crystal, method, log10 of the SRH recombination lifetime [s], voltage at open circuit [V]
"Li–O in 400 nm of Ga20In16N36, doped to 1e17 cm⁻³", VASP (PBE+U), -8.69, 1.26